When La2Mg4NiRh intermetallic (Amm2) is calculated with r²SCAN, the L* is 81, the color coordinate a* is -1, the colour coordinate b* is 2 and the C* (CIELAB color) is 2. When Pd9Cu2Sn intermetallic (P4/mmm) is calculated with r²SCAN, the L* is 84, the color coordinate a* is 1, the colour coordinate b* is 5 and the C* (CIELAB color) is 5. We ran r²SCAN on Ir6ZnGa5 (Immm) and found that its L* is 74, its color coordinate a* is 1, its colour coordinate b* is 1 and its C* (CIELAB color) is 2. When the barium palladium gold phosphide Ba2Pd6AuP (C2/m) is calculated with r²SCAN, the L* is 76, the color coordinate a* is 1, the colour coordinate b* is 1 and the C* (CIELAB color) is 1. We ran r²SCAN on YScZn2Sn2 intermetallic (P6_3/mmc) and found that its L* is 77, its color coordinate a* is 1, its colour coordinate b* is 4 and its C* (CIELAB color) is 4. We ran r²SCAN on Sc2ZnSn2 (P4/mbm) and found that its L* is 79, its color coordinate a* is -3, its colour coordinate b* is 5 and its C* (CIELAB color) is 6. When Ti3Ni (Cmcm) is calculated with r²SCAN, the L* is 78, the color coordinate a* is 2, the colour coordinate b* is -2 and the C* (CIELAB color) is 3. We ran r²SCAN on the calcium lanthanum nickel germanide CaLaNi2Ge4 (Amm2) and found that its L* is 72, its color coordinate a* is 0.00, its colour coordinate b* is 4 and its C* (CIELAB color) is 4.